1. MoPt2Cu in Pmmm: hybrid DFT (HSE06) theoretical band gap 0.00 eV
2. ordered PrZnAl2Si0.5Ge0.5 in Amm2: PET-OMat-S (machine-learned potential) mean atomic volume 19.5 Å³/atom